At the r2SCAN+rVV10 level, PbCl2-type tin(II) chloride shows a ρ_calc of 4.01 g/cm^3, a ΔE vs. competing phases of -232 meV per atom and a cohesive energy per atom of 3.25 eV per atom. In experiments on SnCl2 (Pnma), the density is 3.95 g/cm³ (orthorhombic, 298 K) and the cohesive energy is 3.13 eV per atom (heats of formation).

At the HSE06 hybrid DFT level, tetragonal LiTaAs2 (space group I-42d, no. 122) shows a computed direct band gap of 1.44 eV.

According to DFT (PBE), monoclinic Na3CO2I3 (space group C2/m, no. 12) has a net spin moment of 0.00 μB per atom.

According to HSE06 hybrid DFT, LiCrVF6 (space group P-31c) has a largest atomic magnetic moment of 2.48 μB, a μ_0M_s of 0.72 T and an energetic preference for ferromagnetism over the lowest-lying alternative ordering of 2 meV per magnetic atom.